Q: What does GGA-PBEsol give for Hf₂Ti₂Cr₃N₇ (R3m, no. 160)?
A: The density of states N(E) averaged over approximately EF ± 0.4 eV is 0.330 states/eV per atom, the spin polarization around the Fermi energy is -21.12 % and the largest local spin magnetic moment μ_spin is 1.993 μ_B.

Q: What does r2SCAN meta-GGA give for neutral V_Ba in BaPd₂Al (R3̄m, no. 166) (52-atom cell)?
A: The density of states N(E) averaged over approximately EF ± 0.4 eV is 0.437 states/eV per atom.